DFT results

Q: What does r2SCAN give for Mg5PtAu4 (No. 123)?
A: The density of states at the Fermi level is 0.27 per eV per atom.

Q: What does r2SCAN give for La12Cu10O31 (No. 5)?
A: The density of states at the Fermi level is 0.12 per eV per atom.

Q: What does r2SCAN give for GaAl5 (No. 164)?
A: The density of states at the Fermi level is 0.38 per eV per atom.

Task: estimate the r2SCAN result for MgMnPt6 (No. 123).
Answer: density of states at the Fermi level 0.76 per eV per atom

Task: estimate the r2SCAN result for Ba3Pd2O7 (No. 139).
Answer: density of states at the Fermi level 0.56 per eV per atom

Task: estimate the r2SCAN result for Ag3Sb (No. 25).
Answer: density of states at the Fermi level 0.28 per eV per atom

Q: What does r2SCAN give for YScNi2 (No. 123)?
A: The density of states at the Fermi level is 0.66 per eV per atom.

Task: estimate the r2SCAN result for Sc11Pd4In9 (No. 65).
Answer: density of states at the Fermi level 0.45 per eV per atom

Q: What does r2SCAN give for Sr2NiPd3Sn4 (No. 115)?
A: The density of states at the Fermi level is 0.49 per eV per atom.

Q: What does r2SCAN give for HfMn4Ni15 (No. 123)?
A: The density of states at the Fermi level is 0.41 per eV per atom.

Task: estimate the r2SCAN result for Mg2HfIr3 (Cmmm).
Answer: density of states at the Fermi level 0.26 per eV per atom

Q: What does r2SCAN give for Y3Au4 (R-3)?
A: The density of states at the Fermi level is 0.45 per eV per atom.

Q: What does r2SCAN give for Zr6Ru5Pd (No. 71)?
A: The density of states at the Fermi level is 0.66 per eV per atom.

Q: What does r2SCAN give for TiMn4Ga (No. 12)?
A: The density of states at the Fermi level is 0.74 per eV per atom.

Task: estimate the r2SCAN result for SmCuAl (No. 189).
Answer: density of states at the Fermi level 0.63 per eV per atom

Q: What does r2SCAN give for La3Pt4In4 (No. 71)?
A: The density of states at the Fermi level is 0.48 per eV per atom.